Simulation summary

According to TASK, an O vacancy with added N near the interface of amorphous ZrO2 on amorphous Al2O3 (0.1 Å into the amorphous Al2O3 from interface 1) (remark: one site in one model; the glass itself may hold the carrier; the passivant doesn't stay bonded at the defect; includes a wider rearrangement of the stack; an unsure charge correction; its depth differs with its charge; the same calculation in HSE06 missed its lab check) has a thermodynamic charge-state transition energy (+5/+2) measured from the valence band top of amorphous ZrO₂ of 0.20 eV.